Calculations on V on In's site in bixbyite In2O3 (space group Ia-3) (C2-symmetric In site, charge +2, no free-carrier scattering, 1e20 defects/cm³) with HSE06 (partly with r²SCAN force constants) + T-matrix and Boltzmann transport (remark: the same calculation in r2SCAN missed its lab check on dopants that give free carriers) yield a lattice thermal conductivity at 300 K (with only the defect's mass change) of 12.4 W/(m K).

With rev-vdW-DF2, we obtain for HNMe2 adsorbed on bare Ru(0001) (coverage 0.99 per nm², intact) a shortest bond from adsorbate N to surface Ru of 2.24 Å.